First-principles data

| Crystal | Space group | Case | Functional | Remark | Calculated energy gap [eV] | observed |
|---|---|---|---|---|---|---|
| TaNi3Al2 | P4/mmm | - | PBEsol | - | 0.0 | - |
| Sc₂SbBi | P6₃/mmc | +1% isotropic strain within the (0001) plane | PBEsol | - | 0.0 | - |
| ZrTiCo₂Cu₂In₂ | P-4m2 | biaxially strained by +1.6% in the (110) plane, cell otherwise fixed | HSE06 | - | 0.0 | - |
| Ge₂AlGa₃O₈ | P1 | - | r2SCAN | - | 3.9 | - |
| LiYSTe | P3m1 | - | HSE06 | - | 2.5 | - |
| La₂FeZnO₆ | R-3 | - | HSE06 | doubtful | 2.7 | - |
| Zr2AuZn | Cmmm | - | HSE06 | - | 0.0 | - |
| Ag2Au | I4/mmm | +3% biaxial strain in the (001) plane | PBEsol | - | 0.0 | - |
| In₂PbI₅Cl | P1 | - | HSE06 | - | 1.7 | - |
| CaLiAs | I4/mmm | - | HSE06 | doubtful | 0.3 | - |
| Be3ZnS2Se2 | R3m | - | B1WC | - | 2.7 | - |
| Ba2CdO3 | C2/c | on the lattice of Ba2ZnO3 | DD-RSH-CAM | - | 4.8 | - |
| LaScO2 | R-3m | - | PBEsol+SOC | - | 0.0 | - |
| trigonal silver fulminate (AgNCO) | R-3 | at 8 GPa | PBE0 | - | 5.1 | - |
| RuNiAl₂ | Fm-3m | - | HSE06 | - | 0.0 | - |
| rhombohedral LAO | R-3c | biaxially strained by -4.5% in the (0001) plane, cell otherwise fixed | PBEsol+D3(BJ) | - | 3.4 | unstrained LaAlO3 (perovskite, R-3c): band gap 5.6 eV |